Calculated properties

formula, space group, case, theory, remark, result
a-SiO2 with a Si-CH3 coverage of 4.1 nm⁻², -, "methoxo(methyl)bis(methylcyclopentadienyl)hafnium adsorbed, lateral cell area 1.45 nm², under 10 Pa of gas", transition-state theory on HSE06-D3(BJ)//r2SCAN+rVV10, not checked against measurements; one patch of a glass that a learned potential made; the slab may have a lower form, "log10 of the equilibrium fractional coverage by the intact molecule at 250 °C, ignoring reactions -7.0"
zinc-blende GaAs, F-43m, "interstitial O, in its lowest form at each charge", r2SCAN meta-GGA, one charge would lose its carrier to a band, (2-/0) thermodynamic transition level above the valence band edge 0.97 eV; linear pressure coefficient of ε(0/-2) − E_VBM -17 meV/GPa; rate of change with pressure of E_C − E_T for the (0/-2) level 128 meV/GPa
H-terminated Si(100)-(2×1) (one H per dimer atom), -, "etch step H2O2(g) → H2O (near the surface, with no covalent bond to it) + O (on the site's own Si and its neighbour Si), with the surface's Si-Si parted (the first reaction of H2O2 near the Si-O back bond of (*O)(*Si)(*SiH)SiH; O inserted in one of its back bonds), 1.18 nm² supercell", HSE06-D3(BJ)//r2SCAN+rVV10, not checked against measurements, adsorption energy E_ads before reaction (negative = exothermic) -0.30 eV; product energy relative to the separated reactants -5.65 eV
Cr-doped rocksalt AlN with 41.7% of the cation sites substituted, -, "zero pressure, one Al28Cr20N48 SQS", r2SCAN meta-GGA, the same calculation in HSE06 missed its lab check; an electronic state is unsure, calculated band gap (counting any defect levels) 0.58 eV
monoclinic HfO2, P21/c, "pair made of a Mg substitutional on Hf and a F substitutional on O, charge -1, on the O site with 3 Hf at 2.04 to 2.14 Å, atom: Hf with 6 O at 2.03 to 2.22 Å and 1 F at 2.13 Å, 2.1 Å from the defect", PBEsol ΔSCF on r2SCAN geometries, "such values missed their lab check, which had only other elements; the frozen core may make Hf's shifts 10 to 20% too large", Hf 4f binding energy shift with respect to the pristine bulk 0.13 eV
bare amorphous Al2O3, -, "reaction AlCl3(CO)* + 3 H* (on O) → Al vacancy holding 3 H + AlCl3(CO)(g) at a top Al atom (originally bonded to 3 O), 1.11 nm² cell", RPBE//r2SCAN+rVV10, not checked against measurements; a state may be metastable; one patch of a glass that a learned potential made, desorption energy (E_des) of the etch product 1.17 eV
W_2 cluster adsorbed on Ag(111), -, "putative global minimum, unreacted with the surface", DFT (PBEsol), the same calculation in r2SCAN+rVV10 missed its lab check, "average adatom–adatom binding energy per atom of the cluster, isolated-adatom reference (positive = attractive) 2.12 eV; E_(N−1) + E_1 − E_N (adsorbed clusters and isolated adatom) 4.25 eV; formation energy per atom with respect to bulk metal 4.27 eV; average binding energy per atom of the supported cluster, free-atom reference (positive = bound) 4.87 eV"
amorphous indium gallium zinc oxide with an atomic ratio of In:Ga:Zn = 4:1:1, -, "In atom (bonded to 4 O; to 5 O without the defect; 2.16 Å from the defect) at an O vacancy (charge +2; the missing O was bonded to 4 In; nearest metals In at 2.2 Å, In at 2.2 Å, In at 2.7 Å, In at 3.4 Å and In at 3.7 Å)", r2SCAN meta-GGA, "such values missed their lab check, which had only other elements; a learned potential made the glass; includes a lasting rearrangement of the glass", QCC C_Q for In-115 189 MHz; asymmetry η_Q of the quadrupole coupling tensor 0.79
free pair of neutral antimony and lutetium atoms, -, "ΔE = E_pair − ΣE_atom, lowest electronic state identified", scalar-relativistic r2SCAN, not checked against measurements, potential energy of interaction with the atoms 1.5 Å apart 34.93 eV; potential energy of interaction with the atoms 1.6 Å apart 23.00 eV; potential energy of interaction with the atoms 1.8 Å apart 9.285 eV; potential energy of interaction with the atoms 2 Å apart 2.544 eV; potential energy of interaction with the atoms 2.2 Å apart -0.685 eV; potential energy of interaction with the atoms 2.4 Å apart -1.991 eV
molecular N2 interstitial defect in amorphous GaZnO (Ga/Zn = 5/1), -, "void-edge site that at charge 0 holds an end-on N2 molecule, distal N not bonded to a metal, proximal N 2.27 Å from Ga, Fermi energy at the conduction band bottom, N2 gas as reference", HSE06 (relaxed in HSE06), a learned potential made the glass; not checked against measurements; without dispersion; one site in one model, formation energy in charge state 0 1.24 eV
cubic InP, F-43m, "Mg substitutional on In, q = -1, defect density 1×10²⁰ cm⁻³, without phonon-carrier scattering", r2SCAN + T-matrix and Boltzmann transport, this method missed its lab check on dopants that give free carriers; the change in the bonds probably reaches beyond the atoms calculated, lattice thermal conductivity at 300 K with defect scattering from the mass difference only 35.1 W m-1 K-1
gaseous ScCl2, -, name: scandium dichloride, ωB97M-V//ωB97X-D3(BJ), "not a one-electron transition, so may not be a spectrum's first strong band", energy change of the anion on relaxation from the neutral geometry 0.00 eV